Simulation summary

With PET-OMat-S (machine-learned potential), we obtain for strontium hafnium oxide (SrHfO$_{3}$) [Pnma, no. 62] ((001) in-plane biaxial strain of +3.6%) an E$_{strain}$ of 29.92 meV/atom and an avg. in-plane stress (+ = tension) of 9.184 GPa.
Calculations on SnGeTe2 [P4/mmm] (+1% biaxial strain in the (100) plane) with GGA-PBEsol yield an E$_{strain}$ of 1.734 meV/atom and an avg. in-plane stress (+ = tension) of 1.032 GPa.
With SevenNet-l3i5+D3(BJ) (machine-learned potential), we obtain for ordered Si$_{2.5}$Ge$_{0.5}$N$_{4}$ [Pm, no. 6] ((001) in-plane biaxial strain of +1.5%, no out-of-plane cell relaxation) an E$_{strain}$ of 7.512 meV/atom and an avg. in-plane stress (+ = tension) of 7.280 GPa.
With PBEsol+D3(BJ), we obtain for 8H-ZnS ((0001) in-plane biaxial strain of -4.5%) an E$_{strain}$ of 42.53 meV/atom and an avg. in-plane stress (+ = tension) of -8.120 GPa.
Calculations on TiSiO$_{4}$ [Cmmm, no. 65] ((001) in-plane biaxial strain of +1.5%, no out-of-plane cell relaxation) with rigid-ion Morse (force field) yield an E$_{strain}$ of 7.260 meV/atom and an avg. in-plane stress (+ = tension) of 7.880 GPa.
With GGA-PBE, we obtain for ordered In$_{0.125}$Ga$_{0.25}$Al$_{0.625}$N [P-42m, no. 111] ((001) in-plane biaxial strain of -1.5%, no out-of-plane cell relaxation) an E$_{strain}$ of 6.845 meV/atom and an avg. in-plane stress (+ = tension) of -6.352 GPa.
With MEAM (force field), we obtain for intermetallic FeCoMnNi [Pmmm, no. 47] (ε_[100] = +2%, uniaxial) an E$_{strain}$ of 1.875 meV/atom and a uniaxial normal stress (compression negative) of 2.666 GPa.
Calculations on α-Si$_{3}$N$_{4}$ ((0001) in-plane biaxial strain of -0.5%) with GFN1-xTB (tight binding) yield an E$_{strain}$ of 0.635 meV/atom and an avg. in-plane stress (+ = tension) of -1.741 GPa.